Simulation summary

compound  symmetry  system  functional  result
Sr3V2O8  R-3m  -  HSE06+BSE  exciton binding energy (lowest direct state) 1.956 eV; lowest bright exciton energy 3.664 eV; refractive index at λ = 589 nm from the Bethe–Salpeter equation 2.008
YFBr₂  P6₃/mmc  isolated sheet, 1 ML  HSE06+BSE  exciton binding energy (lowest direct state) 1.438 eV; lowest bright exciton energy 3.781 eV